First-principles data

At the PBE+D3(BJ) level, SnO (#31) shows an energy relative to the Cmc21 structure of -37.58 meV/atom.